DFT results

DFT (r2SCAN) predicts that Mn at the Ti position in anatase (titanium dioxide) (in its lowest form at each charge) (remark: the supercell may bias an open shell's anisotropy; not checked against measurements) has a dE_f/dε for biaxial strain in the (001) plane, tension positive, q = 0 of 14 meV/% and a strain derivative of the defect formation energy under uniaxial tension along [100], charge state 0 of 6 meV/%.

r2SCAN+rVV10 gives t-phase ZrO₂ (space group P42/nmc) with 12.5 cation% Al and 12.5 cation% Ta (stress-free, one quasi-random Zr24Al4Ta4O64 cell) (remark: the tetragonal cell is distorted, and is tetragonal only on average) a unit-cell volume per cation site of 33.12 Å³.

ωB97X-D3(BJ) predicts that MoOF₄ + CH₃OH → MoO(CH₃O)F₃ + HF (gas-phase protonolysis) has a Δ‡S at 298 K and 1 bar (singlet PES, referenced to separated reactants) of -160.4 J/(mol K) and a ΔZPE‡ (singlet, relative to separated reactants) of -3.5 kJ/mol.

LAK on r2SCAN geometries gives an In atom (bonded to 4 O and 1 H; to 5 O without the defect; 1.91 Å from the defect) at an O vacancy holding two H (charge +2; as one H on metal and a hydroxyl; the missing O was bonded to 1 In, 1 Ga and 1 Zn; nearest metals Zn at 1.9 Å, In at 2.1 Å, Ga at 2.7 Å, Zn at 3.4 Å and Zn at 3.4 Å) in underdense amorphous InGaZnO₄ of density 5.53 g/cm³ (remark: such values missed their lab check, which had only other elements; a learned potential made the glass) a quadrupole coupling constant C_Q of ¹¹⁵In of 257 MHz.

rev-vdW-DF2 gives the reaction H2* → 2 H* on Si-terminated CoSi2(111) precovered with 8.1 Cl per nm² (1.12 nm² cell) (remark: this method missed its lab check on clean surfaces' barriers; the surface itself rearranges; DFT didn't follow the whole path) a reaction barrier measured from the adsorbed reactant of 1.04 eV, a reverse reaction barrier with respect to separately adsorbed products of 1.37 eV and an Ea,app (from the gas-phase reactant) of 1.00 eV.

HSE06 (partly with r2SCAN force constants) + T-matrix and Boltzmann transport predicts that Ta on In's site in zinc-blende InP [F-43m] (neutral, 2 unpaired electrons, 1e20 defects/cm³) (remark: the same calculation in r2SCAN missed its lab check; leaves out scattering by the defect's spin or reorientation; from a small supercell, whose images affect the defect strongly) has a κL at 200 K of 64.3 W/(m·K), a κL at 400 K of 33.9 W/(m·K) and a κL at 600 K of 22.0 W/(m·K).

LAK predicts that F on O's site in a stack of amorphous Al2O3 between W(110) electrodes with 6.2 more O per nm² (1.8 Å from the electrode's outer plane at interface 1, at a site bonded to 1 Al + 3 W, 8.8×10¹³ per cm²) (remark: one site in one model; the defect moves or rebonds away from this site; only its sign was checked against measurements) has a change in electron barrier height, ΔΦB,n (positive = higher EWF) of 0.27 eV.

DD-RSH-CAM predicts that an interstitial Ta atom in 3C-gallium phosphide has a distance between Ta and its nearest neighbor Ga in the +2 charge state of 2.61 angstrom, a distance between Ta and its nearest neighbor Ga in the +1 charge state of 2.51 angstrom, a distance between Ta and its nearest neighbor Ga in the 0 charge state of 2.51 angstrom and a distance between Ta and its nearest neighbor Ga in the -1 charge state of 2.51 angstrom.